{"compound": "CuPt-ordered GaInAs2", "method": "HSE06", "calculated band gap [eV]": 0.5, "experimental value": "Ga0.5In0.5As (alloy, F-43m): band gap 0.81 eV"}
{"compound": "Ba3Al2N4", "space_group": "C2/c", "method": "r2SCAN", "mean Bader charge (Ba) [e]": 1.34, "mean Bader charge (Al) [e]": 2.43, "mean Bader charge (N) [e]": -2.22}
{"compound": "Al4MnZnSe8", "space_group": "C2", "method": "r2SCAN", "distance to the next valence band of its spin [eV]": 0.05}
{"compound": "Fe6TaTi5", "space_group": "Cmmm", "method": "r2SCAN", "states at the Fermi level per eV per atom of its element (Ti 3d)": 0.30, "states at the Fermi level per eV per atom of its element (Ta 5d)": 0.36, "states at the Fermi level per eV per atom of its element (Fe 3d)": 0.52}
{"compound": "NpNiKSe3", "space_group": "P2_1/m", "method": "r2SCAN+rVV10", "states at Fermi level with spin-orbit coupling [per eV per atom]": 0.30}
{"compound": "TmVO4", "space_group": "I41/a", "method": "r2SCAN", "hole mass (in the ab plane) [m_e]": 2.1, "hole mass (along c) [m_e]": 13}
{"compound": "CrInMgO4", "space_group": "P4_122", "method": "r2SCAN+U", "electron density of states mass [m_e]": 0.39, "effective density of conduction states at 300 K [per cm³]": 6.2e+18, "distance to the next conduction band of its spin [eV]": 0.82, "hole mass [m_e]": 19, "hole density of states mass [m_e]": 14, "effective density of valence states at 300 K [per cm³]": 1.4e+21}
{"compound": "NpIn2RbBr6", "space_group": "R3", "method": "r2SCAN+U", "field gradient Vzz (Rb) [×10²¹ V/m²]": 1.98, "field gradient's asymmetry (Rb)": 0.00, "quadrupole coupling size (Rb) [MHz]": 6.39, "highest NQR line (Rb) [MHz]": 3.19}
{"compound": "CuPtHf2", "space_group": "P2_1/m", "method": "r2SCAN", "interband ε2 (0.5 eV)": 57, "interband ε2 (0.75 eV)": 43, "interband ε2 (1 eV)": 39, "interband ε2 (1.25 eV)": 30, "interband ε2 (1.5 eV)": 26, "interband ε2 (2 eV)": 19}
{"compound": "(H3O)(H2)Cl·2H2O", "space_group": "Cc", "method": "r2SCAN+rVV10 shifted to the HSE06 gap", "refractive index at 589 nm (at 3° from c)": 1.45, "refractive index at 589 nm (along b)": 1.48, "refractive index at 589 nm (nearly perpendicular to the bc plane)": 1.49}
{"compound": "Ni6Pd2N", "space_group": "Fm-3m", "method": "r2SCAN", "mean Bader charge (Ni) [e]": 0.32, "mean Bader charge (Pd) [e]": -0.38, "mean Bader charge (N) [e]": -1.15}
{"compound": "NaBiO2", "space_group": "C2/c", "method": "r2SCAN", "mean Bader basin volume (Na) [Å³]": 8.7, "mean Bader basin volume (Bi) [Å³]": 20.5, "mean Bader basin volume (O) [Å³]": 16.5}